## near-interface Si vacancy at SiO2 on Si(001) (model 3), 3.3 Å into the Si from interface 2, at a site bonded to 4 Si
TASK results
remark: one site in one model; one charge is only metastable; a nearby site is lower; a lower state of another sort isn't counted; includes a wider rearrangement of the stack; the defect moves or rebonds away from this site; the same calculation in HSE06 missed its lab check
ε(0/-1) − E_VBM, Si: 1.08 eV